Calculated properties

[Ag(NO3)(OH)]⁻ anion in water, linear, singlet, ligand bound by 1 O; ligand, in any protonation state: nitrate
functional: ωB97M-V/SMD//B3LYP-D4 with no outer waters
Wiberg bond index (WBI) for Ag–O(ligand): 0.19
Wiberg bond index (WBI) between Ag and the hydroxo ligand: 0.33